When orthorhombic Ni3Cu3Sb2 (space group No. 25) is calculated with PET-OMat-S (machine-learned potential), the formation enthalpy is -0.03 eV per atom.
When NiAs-type CrSb (space group P63/mmc) (at 5 GPa) is calculated with DFT-LDA, the DOS near E_F (about ±0.2 eV) is 0.709 states/eV per atom, the spin polarization near the Fermi level is 23.43 % and the maximum site-projected spin moment is 2.150 μB. In the lab, CrSb (P63/mmc) at ambient pressure shows an ordered moment of 2.7 μB (for Cr, 298 K, neutron diffraction).
When hexagonal VHI (space group No. 194) (external pressure of 8 GPa) is calculated with DFT-LDA, the calculated band-gap energy is 0.00 eV.
When hexagonal Zr4AlIn (space group No. 187) is calculated with DFT (PBEsol), the DOS near E_F (about ±0.2 eV) is 1.003 states/eV per atom.
We ran MS2 on monoclinic InAl3P2As2 (space group No. 6) (ε_biax = +2.4% in the (001) plane) and found that its effective mass of electrons is 0.35 m_0.
When orthorhombic Al4P2AsSb (space group No. 25) (-2% strain applied along the [010] axis) is calculated with SevenNet-l3i5 (machine-learned potential), the lowest zone-center optical phonon frequency (negative if imaginary) is 74.01 1/cm.
We ran DFT (PBEsol) on Cs2SnGeBr6 (space group P4/m) (+1.6% biaxial strain in the (100) plane) (remark: doubtful: the gap is so narrow that the bands may be inverted) and found that its harmonic mean of the directional hole effective masses is 0.043 m_0.
When hexagonal CdGeAs4C2 (space group No. 187) is calculated with DFT (PBE), the DOS near E_F (about ±0.2 eV) is 0.373 states/eV per atom.
When a freestanding sheet of Ti2N2FBr (ε_biax = +1% in plane) is calculated with DFT (PBEsol) (remark: without LO-TO splitting), the highest optical phonon frequency at Γ is 630 1/cm.
When hexagonal SrTiO3 (space group No. 194) is calculated with DFT (PBE), the effective mass of electrons is 0.63 m_0. Experimentally, SrTiO3 (phase not stated) has an electron mass of 4.9 m_e (5.3e+20 carriers per cm³, 4.2 K, density-of-states, all ellipsoids, n-type hydrogen-reduced, magnetic susceptibility).
We ran DFT (PBEsol) on Ti3Co3Ge2Si (space group P-62m) (+0.5% biaxial strain in the (0001) plane) and found that its magnetic moment is 0.06 μB/atom.
When trigonal Pb8C7Ge (space group No. 156) is calculated with DFT (r2SCAN) (remark: doubtful: it includes the strain energy of another functional's geometry), the formation enthalpy is 1.30 eV per atom.
When trigonal TiSiO4 (space group No. 150) is calculated with MACE-MPA-0 (machine-learned potential), the lowest zone-center optical phonon frequency (negative if imaginary) is -48.24 1/cm.
We ran PBE0 on a freestanding sheet of Ga6Te3Se2S (uniaxially strained by +1.5% along a shortest lattice vector) and found that its calculated band-gap energy is 2.41 eV.
When rhombohedral GaIn6As5Sb2 (space group No. 160) is calculated with PET-MAD-S 1.6 (machine-learned potential), the G_H is 23.56 GPa, the Hill-averaged Young's modulus is 61.33 GPa, the elastic constant C11 is 84.98 GPa, the elastic constant C12 is 35.03 GPa, the elastic constant C13 is 31.27 GPa and the elastic constant C33 is 99.61 GPa.
When monoclinic Ga3AlPSb3 (space group No. 8) (sheared by +1.2% between the [100] and [010] axes) is calculated with PET-OMat-S (machine-learned potential), the strain energy is 0.291 meV atom⁻¹ and the shear stress is 0.286 GPa.
When orthorhombic Hf3ZrO8 (space group No. 38) ((010) biaxial strain, ε_∥ = +1.5%, ε_⊥ = 0) is calculated with DFT (PBEsol), the avg. NN distance r_NN is 2.061 Å, the minimum first-shell distance around Hf is 2.053 Å and the longest Hf bond length in the first coordination shell is 2.068 Å.
When orthorhombic Ge5Si (space group No. 44) (ε_biax = -0.75% in the (001) plane) is calculated with DFT-LDA, the effective mass of electrons is 0.25 m_0.
When tetragonal SrCaZr2O6 (space group No. 121) (-1% strain applied along the [001] axis) is calculated with rigid-ion Morse (force field), the strain energy is 1.854 meV atom⁻¹ and the uniaxial normal stress (compression negative) is -4.425 GPa.
We ran WC on monoclinic Au2Ag3Pd3In2 (space group No. 6) (ordered, space group Pm, 29% unlike pairs) (remark: doubtful: it includes the strain energy of another functional's geometry) and found that its ΔE relative to the Pm ordered structure (67% unlike pairs) is 7.256 meV atom⁻¹.
When orthorhombic BiSbO4 (space group No. 65) (in the BiVO4 lattice) is calculated with HSE03, the calculated band-gap energy is 1.49 eV.
When trigonal RuPdIrSi6 (space group No. 156) is calculated with DFT-LDA, the formation enthalpy is -0.40 eV per atom.
We ran HSE06@PBE on otavite (CdCO3) (space group R-3c) and found that its calculated band-gap energy is 4.66 eV.
When a freestanding sheet of NiO is calculated with revPBE, the electron work function is 4.75 eV.